{"compound": "Sm-doped m-ZrO₂ (P21/c), 12.5 cat% Sm, with 3.12% compensating O vacancies", "system": "zero external stress, random alloy modelled by one Zr₂₈Sm₄O₆₂ SQS", "method": "DFT (PBEsol)", "remark": "not checked against measurements", "one third of the trace of the optical dielectric tensor": 5.15}
{"compound": "gas-phase ion-pair process e⁻ + ZnF(OH) → ZnF⁺ + OH⁻ + e⁻", "method": "CCSD(T)//ωB97X-D3(BJ)", "remark": "not checked against measurements", "0 K thermochemical threshold energy [eV]": 11.83}
{"compound": "gas-phase dissociation SbCl2(NHMe)⁺ → SbCl2 + NHMe⁺ (rearranged)", "method": "ωB97M-V//ωB97X-D3(BJ)", "remark": "not checked against measurements; the ion is at best metastable", "dissociation energy at 0 K [eV]": -0.10}
{"compound": "amorphous SiO₂ surface with an OH density of 4.1 nm⁻²", "system": "etch step (*O)3SiF + H(g) → (*O)2SiF• + *OH (H• breaking the Si-O back bond, from the O side), initial first coordination shell of one Si: F at 1.58 Å and O at 1.60, 1.61, 1.63 Å, in-plane cell area 1.45 nm²", "method": "ωB97M-V//r2SCAN+rVV10 with a CCSD(T) cluster correction", "remark": "this method missed its lab check on barriers; one patch of a glass that a learned potential made; one site of one small amorphous model; semilocal DFT tends to lower or remove radicals' barriers; the reference surface relaxed to a lower form; the surface is metastable, as it has a lower form", "Ea from the adsorbed state [eV]": 1.82, "transition state energy with respect to the separated reactants [eV]": 1.82, "Eb,rev [eV]": 1.92, "highest overall barrier between any state and a later state on the energy profile [eV]": 1.82}
{"compound": "amorphous phase of In-Ga-Zn-O with 1:1:4 cation stoichiometry", "system": "O atom (neighbours Ga at 1.85 Å (which has 4 O), Ga at 1.88 Å (3 O), Zn at 2.01 Å (5 O); 2.78 Å from the defect) at an O vacancy (charge 0; the missing O was bonded to 1 In, 1 Ga and 1 Zn; nearest metals Ga at 1.4 Å, In at 1.8 Å, Zn at 2.5 Å, In at 3.5 Å and In at 3.5 Å)", "method": "DFT (r2SCAN)", "remark": "not checked against measurements; a learned potential made the glass; with the core hole its sign may differ", "O 1s BE shift (initial state only) vs. mean O BE of the defect-free film [eV]": -0.30, "initial-state O 1s core-level binding energy shift relative to the same atom in the defect-free structure [eV]": -0.30}
{"compound": "RuSi", "space_group": "Pm-3m", "system": "free-standing 0.93 nm diameter [100] nanowire, 16 atoms per repeat, as Ru8Si8", "method": "PBEsol on rescaled r2SCAN geometries", "remark": "not checked against measurements", "energy per atom relative to the bulk crystal at 0 K [eV atom⁻¹]": 0.822, "excess energy per unit nominal surface area at 0 K [J/m2]": 2.48}
{"compound": "conversion of surface-bound Al(CH₃)₃ and MoO₂Br₂ into surface-bound Al(CH₃)₃Br and MoO₂Br on Mo(111)", "method": "harmonic transition-state theory on rev-vdW-DF2", "remark": "this method missed its lab check on barriers; close to its periodic image, so may depend on the cell's size; a much lower path may exist; only an estimate, as no saddle converged; further bonds break past the saddle", "log10 of the forward rate coefficient in s⁻¹ per surface site at 200 °C, for unit coverages of the reactants": -13.4, "log10 of the forward rate coefficient in s⁻¹ per surface site at 300 °C, for unit coverages of the reactants": -8.8, "log10 of the forward rate coefficient in s⁻¹ per surface site at 400 °C, for unit coverages of the reactants": -5.6, "log10(k_rev/s⁻¹) at 300 °C, per site at unit coverages": 3.0}
{"compound": "Sr(OH)(H₂O)₇⁺ (aq)", "system": "square antiprismatic, singlet", "method": "B3LYP-D4/C-PCM with 12 explicit outer waters", "mean Sr–O(H2O) bond length [angstrom]": 2.676, "mean Sr–OH bond distance [angstrom]": 2.623, "average hydrogen-bond number ⟨NHB⟩ (donor: solute, acceptor: outer waters)": 11.7, "mean number of H-bonds accepted by the solute from the outer waters": 7}